Computed values

According to PBE0-D3(BJ)/SMD//B3LYP-D4, H2PO4⁻ attack on an Al(OH)2(H2O)-OAl(OH)2(H2O) cluster representing Al2O3 with Al–O bond rupture in aqueous medium (3 extra explicit H2O, [etchant] = 1 M, incoming ligand coordinates to the metal first) (remark: this method missed its lab check; includes the metal's uptake of water; the metal may hold too few waters; forms with a further bridge, which can be much lower, were left out) has a Gibbs energy of the reactant complex relative to the separated reactants (25 °C) of -27.0 kJ/mol, a Gibbs energy of the first transition state relative to the separated reactants (Al-O forms, 25 °C) of -9.8 kJ/mol, a Gibbs energy of the intermediate relative to the separated reactants (with the bond whole and a new group other than water on the metal, 25 °C) of -55.9 kJ/mol, a Gibbs energy of the second transition state relative to the separated reactants (Al-O breaks, 25 °C) of -14.0 kJ/mol and a Gibbs energy of the product complex relative to the separated reactants (25 °C) of -44.2 kJ/mol.
According to HSE06 on r2SCAN geometries, an In atom (neighbours O at 1.98, 2.07, 2.11 and 2.11 Å; nearest metal Zn at 3.07 Å; 2.64 Å from the defect) at an O vacancy (charge +1; the missing O was bonded to 1 In, 1 Ga and 2 Zn; nearest metals Ga at 1.6 Å, Zn at 1.8 Å, In at 2.6 Å, Zn at 2.8 Å and Ga at 3.4 Å) in amorphous 1:3:2 indium-gallium-zinc oxide (remark: a learned potential made the glass; this form is never the stable one in HSE06) has a net s spin on the atom (in its PAW sphere) of -0.001 electrons, a net p spin on the atom (in its PAW sphere) of -0.002 electrons and a net d spin on the atom (in its PAW sphere) of 0.001 electrons.
According to B2GP-PLYP-D3(BJ)//ωB97X-D3(BJ), gaseous TiMe (name: methyltitanium) (remark: not checked against measurements) has a vertical ionization energy of 6.33 eV, an adiabatic ionization energy of 6.31 eV, a vertical electron affinity of 0.66 eV, an adiabatic electron affinity of 0.70 eV and an anion vertical detachment energy of 0.70 eV.
At the B3LYP-D4/C-PCM with no outer waters level, [MnCl2(H2O)4] in aqueous solution (octahedral structure, 2S + 1 = 6) shows a highest harmonic wavenumber of 3830 cm-1.